First-principles data

When Cu-for-Al substitution at the Σ5 (210)[001] symmetric tilt grain boundary in RuAl of CsCl type (area per solute atom of 1.19 nm²) is calculated with r2SCAN meta-GGA (remark: not checked against measurements; the host has moments that may be an artifact), the Rice-Wang strengthening energy per solute atom (positive = strengthening, negative = embrittling), solute in its most stable site on either fracture surface is -0.20 eV, the change in ideal work of separation per area, solute in its most stable free-surface site on either side is -0.03 J/m^2 and the ΔE_seg,surf vs substitutional site in bulk RuAl, most stable site on either fracture surface, negative if bound is -0.71 eV.